A Ga atom (with a share of the trapped electrons; neighbours O at 1.88 and 1.88 Å; nearest metal Zn at 2.49 Å; 1.68 Å from the defect) at an O vacancy (charge 0; the missing O was bonded to 1 In, 1 Ga and 2 Zn; nearest metals Ga at 1.7 Å, Zn at 1.7 Å, In at 2.6 Å, Zn at 2.8 Å and Ga at 3.7 Å) in non-crystalline InGaZnO₄ formed by cooling at 3 kelvin per picosecond was studied in r2SCAN meta-GGA (remark: such values missed their lab check; a learned potential made the glass), where its ⁷¹Ga quadrupolar coupling constant C_Q equals 48.5 MHz and its EFG asymmetry parameter η equals 0.65.
Within a collision-limit estimate on ωB97M-V//PBE0-D3(BJ), the gas-phase reaction MoCl5(NMe2) → MoCl5 + NMe2 (remark: not checked against measurements; unsure, as CCSD(T) disagrees; spin-contaminated) is found to have an upper bound on log10(k∞/s⁻¹) at 200 °C of 7.4, an upper bound on log10(k∞/s⁻¹) at 300 °C of 9.5 and an upper bound on log10(k∞/s⁻¹) at 400 °C of 11.0.
The reaction tBuCOOH → C5H9O2* + H* (by C-H scission; tBuCOOH = pivalic acid) on clean Cu(111) (surface cell area 0.88 nm²) was studied in RPBE//r2SCAN+rVV10 (remark: not checked against measurements), where its ΔE_rxn (separated reactants → adsorbed products, surface annealed) equals 1.84 eV.
Within transition-state theory on r2SCAN+rVV10, the reaction P(SiH3)3(g) → P(SiH3)2* + SiH3* (dissociative adsorption) at the two atoms of one dimer (bare Si and bare Si) on otherwise H-covered Si(001)-2×1 (2.36 nm² cell) (remark: this method missed its lab check on barriers) is found to have a log10 of the reaction rate per free site in s⁻¹ from the gas at 1 Torr and 1000 °C of 4.4, a log10 k (s⁻¹) for barrier crossing from the adsorbed state, 400 °C of 11.0, a log10 k (s⁻¹) for barrier crossing from the adsorbed state, 600 °C of 11.4, a log10 k (s⁻¹) for barrier crossing from the adsorbed state, 800 °C of 11.7 and a log10 k (s⁻¹) for barrier crossing from the adsorbed state, 1000 °C of 11.9.
a short-circuited Pt(111)/wurtzite Al₀.₆₇Sc₀.₃₃N(0001)/Pt(111) capacitor (8 cation planes thick, ordered alloy with zigzag chains of the rarer cation, fcc Pt strained to fit the film, abrupt single-domain model, with 1/3 N added for each outermost cation at its top interface) was studied in LDA on r2SCAN+rVV10 geometries (remark: not checked against measurements), where its difference in electron barrier height averaged over both contacts (upward minus downward polarisation) equals -0.17 eV and its net energy change on reversing the polarization from down to up equals -0.26 J/m².
Within r2SCAN meta-GGA, an O vacancy near the interface of Al2O3 on Ge(001) (3.5 Å into the amorphous Al2O3 from interface 1, the upper (001) face of Ge against Al2O3, at a site bonded to 3 Al) (remark: one site in one model; one charge is only metastable; includes a wider rearrangement of the stack; not converged with the cell's size; a lower structure may be missing; the same calculation in HSE06 missed its lab check) is found to have a Fermi energy relative to the Ge VBM at which charge states +2 and +1 are equally stable of 2.08 eV and a Fermi energy relative to the Ge VBM at which charge states +2 and 0 are equally stable of 1.28 eV.
The reaction 1/2 O2(g) → O(surface) on initially bare Ru(0001), after adsorbing 15.9 O per nm² (0.76 nm² cell) was studied in r2SCAN+rVV10 (remark: this method missed its lab check), where its integral reaction energy at this coverage, averaged from zero coverage equals -2.45 eV and its coverage-averaged reaction energy, 11.9 nm⁻² → this coverage equals -1.73 eV.
Within BEEF-vdW on rescaled rev-vdW-DF2 geometries, W(110) with one top-layer W atom replaced by Ru (remark: the same calculation in rev-vdW-DF2 missed its lab check on pure metals) is found to have a Ru_W defect formation energy with chemical potentials from solid Ru and solid W of -0.21 eV and an E_segr from a like site at 4.4 Å depth to this site (negative if exothermic) of -0.98 eV.
the gas-phase dissociative ionization e⁻ + BMe(NMe3) → BMe + NMe3⁺ + 2 e⁻ was studied in CCSD(T)//ωB97X-D3(BJ) (remark: not checked against measurements), where its thermodynamic threshold (T = 0 K) equals 8.38 eV.
Within transition-state theory on r2SCAN-D4//PBE0-D3(BJ), the gas-phase reaction SiH4 + H2S → SiH3(SH) + H2 (remark: not checked against measurements; the barrier from the reactants' complex may be much higher) is found to have a log10 of the rate per molecule in s⁻¹ at a co-reactant partial pressure of 100 Pa and 200 °C of -15.8, a log10 of the rate per molecule in s⁻¹ at a co-reactant partial pressure of 100 Pa and 300 °C of -12.3 and a log10 of the rate per molecule in s⁻¹ at a co-reactant partial pressure of 100 Pa and 400 °C of -9.8.
Within r2SCAN+rVV10, the (110) boundary between ferroelectric domains with polarizations 180° apart in tetragonal BaTiO₃ (-2% in-plane biaxial strain, polar axis out of plane) (remark: not checked against measurements) is found to have a calculated band gap (of a single domain, on the supercell's k-mesh) of 2.33 eV, a calculated band gap (with the walls, on the supercell's k-mesh) of 2.32 eV, a valence band maximum referenced to the monodomain VBM of 0.00 eV and a conduction band edge energy referenced to the single-domain conduction band edge of -0.01 eV.
Within PBEsol on r2SCAN+rVV10 geometries, a shorted capacitor of polar (Pca21) Hf0.5Zr0.5O2 (001) between Mo(110) electrodes (8 cation planes thick, ordered alloy, bcc Mo strained to fit the film, abrupt single-domain model, polarization counted from cubic fluorite, with Ta in place of all the outermost cations and 1/2 O added for each outermost cation at its top interface, at the bottom electrode) (remark: the same calculation in r2SCAN+rVV10 missed its lab check; includes any change in the interface's bonding) is found to have a change in the interfacial barrier E_C − E_F on ferroelectric switching (P away from minus toward the electrode) of 0.16 eV.
the reaction PO₂Br(g) + e⁻ → POBr⁺(g) + O(g) + 2e⁻ was studied in ωB97M-V//ωB97X-D3(BJ) (remark: not checked against measurements), where its thermodynamic threshold (T = 0 K) equals 15.51 eV.
Within HSE06 ΔSCF on r2SCAN geometries, an In atom (with a share of the trapped electrons; neighbours O at 2.15, 2.18 and 2.36 Å; H at 1.99 Å; nearest metal Zn at 2.87 Å; 1.85 Å from the defect) at an O vacancy holding one H (charge -1; as H on metal; the missing O was bonded to 3 In and 1 Zn; nearest metals In at 1.8 Å, In at 2.0 Å, Zn at 2.1 Å, In at 3.2 Å and In at 3.4 Å) in amorphous In-Zn mixed oxide with a molar In-to-Zn ratio of 2:1 (remark: not checked against measurements; a learned potential made the glass; it may ionize in a larger cell; metals trap two of the electrons, and in HSE06 such forms are almost never as stable as charge +1; includes a lasting rearrangement of the glass; without the cell's charged background, about 0.2 eV higher per unit of positive charge) is found to have an In 3d core-level shift (CLS) from the mean In binding energy in the pristine film of -0.51 eV.
Within ωB97X-D3(BJ), gaseous GaH2(SiMe3)⁻ (doublet, anion of: dihydrido(trimethylsilyl)gallium) is found to have a zero-point energy of 3.337 eV.
Within ωB97M-V//ωB97X-D3(BJ), H atom elimination from SiHF₂Br upon gas-phase electron capture to leave the SiF₂Br⁻ anion (remark: not checked against measurements) is found to have a thermodynamic threshold (T = 0 K) of 1.20 eV.
a Si dangling bond (backed by three O) with added NH2 near the interface of SiO2 on the polar faces of 4H-SiC (4.6 Å into a-SiO₂ from interface 1 (a-SiO₂ on Si-face (0001) 4H-SiC)) was studied in HSE06 hybrid DFT (remark: one site in one model; the site was built around H, so may be tight; a lower structure may be missing; not checked against measurements), where its NH₂ binding energy (positive = bound) vs. the free radical, charge state 0 before and after equals 4.86 eV, its binding energy (positive if bound) relative to a free NH2 radical (Fermi level at the VBM of 4H-SiC) equals 2.79 eV, its binding energy (positive if bound) relative to a free NH2 radical (Fermi level at mid-gap of 4H-SiC) equals 4.36 eV and its binding energy (positive if bound) relative to a free NH2 radical (Fermi level at the CBM of 4H-SiC) equals 4.83 eV.
Within r2SCAN meta-GGA, Cu at the Σ13 (510)[001] STGB in bcc Mo (one solute per 0.76 nm² of GB, occupying the Mo site that is most compressed) (remark: this method missed its lab check) is found to have an impurity segregation energy with respect to the substitutional position in bulk Mo (negative = attractive) of -0.43 eV.
Within transition-state theory on optB88-vdW//r2SCAN+rVV10, the reaction O-H* + Hf(OtBu)4 → O-Hf(OtBu)3* + tBuOH (Hf(OtBu)4 = tetrakis(tert-butoxo)hafnium) at a full inhibitor layer of acetic acid (bound by AcOH + OH* → C2H3O2* + H2O; 6.7 per nm²), less one molecule per cell, on amorphous HfO₂ surface with an OH density of 6.7 nm⁻² (1.19 nm² supercell, gas pressure 10 Pa) (remark: not checked against measurements; a higher saddle may lie on the way; a surface atom is drawn up, over an unknown barrier; an unconfirmed saddle; one patch of a glass that a learned potential made; with estimated vibrations) is found to have a base-10 logarithm of the reverse rate coefficient in s⁻¹ at 250 °C of 9.5 and a log10 of the reactive sticking coefficient at 250 °C of -8.1.
An O atom (neighbours Ga at 1.84 Å (which has 4 O), Ga at 1.85 Å (4 O), Ga at 2.09 Å (4 O); 2.84 Å from the defect) at an O vacancy holding one H (charge 0; as H on metal; the missing O was bonded to 3 Ga; nearest metals Ga at 1.8 Å, Ga at 1.8 Å, Ga at 2.5 Å, Ga at 3.1 Å and Ga at 3.4 Å) in am-Ga₂O₃ was studied in r2SCAN meta-GGA (remark: not checked against measurements; a learned potential made the glass; this form is never the stable one in HSE06), where its oxygen-17 isotropic hyperfine coupling (HFC) equals -93.0 MHz, its principal value of A(¹⁷O) with the smallest magnitude equals -82.0 MHz, its oxygen-17 principal hyperfine parameter A of intermediate magnitude equals -83.0 MHz and its principal value of A(¹⁷O) with the largest magnitude equals -115 MHz.
The reaction [C2H3O2]* + WF6 → F* + [C2H3O2]WF5* at a full inhibitor layer of acetic acid (bound by AcOH + OH* → C2H3O2* + H2O; 5.4 per nm²), less one molecule per cell, on amorphous Al2O3 with 7.2 OH per nm² (1.11 nm² cell, gas at 10 Pa) was studied in transition-state theory on HSE06-D3(BJ)//r2SCAN+rVV10 (remark: not checked against measurements; one patch of a glass that a learned potential made; the reference layer relaxed to a lower form; the slab has a lower form; with estimated vibrations), where its log10 of the rate constant from the adsorbed state in s⁻¹ at 400 °C equals 4.9.
Within r2SCAN+rVV10, butanethiol adsorbed on α-cristobalite SiO2(101) with 4.9 NH2 per nm² (1.63 nm² cell) (remark: the slab has a lower form; the surface is metastable, as it has a lower form) is found to have a d_min(S_molecule–H_surface) of 2.66 Å and a Bader net charge of the adsorbate of 0.01 e.
Within r2SCAN-D4//ωB97X-D3(BJ), the gas-phase ion-pair dissociation e⁻ + ReH₃ → ReH₂⁺ + H⁻ + e⁻ (remark: not checked against measurements; a ground state's spin is unsure) is found to have a thermodynamic threshold (T = 0 K) of 9.55 eV.
the aqueous cleavage of the B-O bond of B(OH)2-OPO(OH)2 (a cluster model of borophosphosilicate glass) by HF2⁻ (3 further explicit waters, etchant at 1 mol/L, associative path) was studied in ωB97M-V/SMD//B3LYP-D4 (remark: this method missed its lab check), where its electronic energy of the entrance-channel complex relative to the separated-reactant asymptote equals -88.7 kJ mol⁻¹, its electronic energy of the first saddle point (B–F bond making with H transfer) relative to the separated-reactant asymptote equals -61.9 kJ mol⁻¹, its ΔE_elec of the intermediate (adduct) vs. separated reactants equals -110.3 kJ mol⁻¹, its electronic energy ΔE of the second TS (rupture of the B–O bond) measured from the separated reactants equals -78.3 kJ mol⁻¹ and its ΔE_elec of the product complex vs. separated reactants equals -100.8 kJ mol⁻¹.
non-defect Ge–Ge bond near the interface of Ge(001) covered by GeO₂ (1.1 Å into the Ge from interface 1, total charge 0, reaction: Ge-Ge + HF → Ge-F + H-Ge) was studied in HSE06 + transition-state theory with a kT/h prefactor (remark: one path at one site in one model; not checked against measurements), where its log10 k_f (k_f in s⁻¹, ZPE-corrected) at 125 °C equals -18.9, its log10 k_f (k_f in s⁻¹, ZPE-corrected) at 400 °C equals -5.7, its log10(k_reverse [s⁻¹]) at 125 °C, incl. ZPE equals -2.3 and its log10(k_reverse [s⁻¹]) at 400 °C, incl. ZPE equals 4.2.
Within PBE0-D3(BJ)//ωB97X-D3(BJ), Fe(CO)₃(N₂) → Fe(CO)₂(N₂) + CO (gas phase) (remark: not checked against measurements; a ground state's spin is unsure) is found to have a dissociation energy at 0 K of 1.41 eV.
[Zr(H₃SiO₄)(OH)₃(H₂O)₂] (solvent: water) (octahedral, singlet, ligand bound by 1 O, protonated at O ×3; ligand, in any protonation state: silicate) was studied in B3LYP-D4/C-PCM with 12 explicit outer waters, where its avg. d(Zr–O_ligand) equals 2.052 Å, its mean zirconium–oxygen distance for coordinated OH⁻ equals 2.043 Å, its mean zirconium–oxygen distance for inner-sphere water ligands equals 2.313 Å, its count of donated hydrogen bonds to outer-sphere water equals 7 and its total number of HBs accepted from the outer solvating waters equals 6.
Within r2SCAN+rVV10, silicon-doped tetragonal-phase Hf₀.₅Zr₀.₅O₂ (P42/nmc), doping level 6.25% of cation sites (in-plane cell vectors of the polar phase's (111) plane scaled by +2% biaxial strain, own orientation of lowest energy, one special quasi-random Hf₁₅Zr₁₅Si₂O₆₄ cell) (remark: the tetragonal cell is distorted, and is tetragonal only on average) is found to have an ECN of Si of 4.0, a mean bond length of silicon atoms of 1.665 Å, an ECN of Hf of 6.2, a mean bond length of hafnium atoms of 2.113 Å, an ECN of Zr of 6.6 and a mean bond length of zirconium atoms of 2.149 Å.
Ta_Si in alpha-Si₃N₄ (6c Wyckoff site, 4 N neighbors, mean distance 1.74 Å) was studied in HSE06 hybrid DFT (remark: this method missed its lab check on levels), where its PL band width W(300 K) for hole capture by the 0 state equals 0.65 eV.
Within RPBE-D3(0) on r2SCAN+rVV10 geometries, one Ne atom on free-standing graphene with a ten-atom hole (two fused rings) whose 8 rim atoms each carry one H (remark: r2SCAN+rVV10 missed its lab check on the few such cases measured; partly strain, at r2SCAN+rVV10's lattice constant) is found to have an energy barrier E_b for crossing the membrane from the physisorption well of 0.008 eV.
Within r2SCAN meta-GGA, Cu at the coincidence interface of Mo(001) with TiN(001) (one solute atom per 0.79 nm², matched at 8:9 surface cells, rotated by 45°, TiN strained by -0.7% and -0.7%) (remark: not checked against measurements; an idealized interface, with no sites tried inside the TiN) is found to have a solute free-surface segregation energy, Mo fracture surface vs bulk Mo substitutional site (negative if favourable) of -1.59 eV.
An In atom (bonded to 5 O at 2.05 to 2.59 Å) in amorphous In-Zn mixed oxide with a molar In-to-Zn ratio of 1:2 (defect-free quenched configuration #2) was studied in r2SCAN meta-GGA (remark: such values missed their lab check, which had only other elements; a learned potential made the glass), where its ¹¹⁵In nuclear quadrupole coupling constant (C_Q) equals 280 MHz and its EFG asymmetry parameter η equals 0.75.